Within r2SCAN+rVV10, NaSc₃₆As₃₂Te₈ (R3̄m) is found to have a density of 4.92 g/cm³, an energy above competing phases of 29 meV/atom, a cohesive energy of 5.05 eV/atom and a states at Fermi level of 0.15 per eV per atom.
Within DFT-r2SCAN, CoRh₂Cd (Fm3̄m) is found to have a density of 10.65 g/cm³, an energy above competing phases of 134 meV/atom, a cohesive energy of 4.12 eV/atom and a states at Fermi level of 0.94 per eV per atom.
Within DFT-r2SCAN, Fe₆GeSb₃ (Cmcm) is found to have a density of 7.93 g/cm³, an energy above competing phases of 169 meV/atom, a cohesive energy of 3.82 eV/atom and a states at Fermi level of 0.51 per eV per atom.
TaOsIr (Pnma) was studied in DFT-r2SCAN, where its density equals 20.11 g/cm³, its energy above competing phases equals 194 meV/atom, its cohesive energy equals 8.05 eV/atom and its states at Fermi level equals 0.78 per eV per atom.